{"compound": "Sr2ScIn3O8", "space_group": "#166", "method": "r2SCAN+rVV10", "calculated band gap [eV]": 2.60}